Calculations on ZrSn2Se4 in C2/m, No. 12 with r²SCAN+rVV10 yield a net spin moment of 0.00 μB per atom.
Calculations on Zr3TiNbBeB9 in P3m1, No. 156 with r²SCAN yield a shear modulus of 235 GPa and a Young's modulus E of 534 GPa.
Calculations on BeSeO4 in P3121 with Boltzmann equation in r²SCAN+rVV10 yield a proportion of κ_L due to wave-like phonon tunnelling at 300 K (Boltzmann equation, r2SCAN) of 5.44 %, a lattice thermal conductivity anisotropy ratio κ_max/κ_min at 300 K (BTE, r2SCAN) of 1.86, a minimum principal component of κ_ph(300 K) from the BTE at the r²SCAN level of 5.33 W/m·K, a mean relative phonon linewidth at 300 K (BTE, r2SCAN) of 1.50 % and an average κ_lat (r2SCAN+vdW, 300 K) of 6.9 W/m·K.
Calculations on Cu6HfTaTe7I in R3m (temperature: 300) with r²SCAN yield a κ_L,c(300 K) from DFT (r2SCAN) + phonon BTE of 0.98 W/m·K.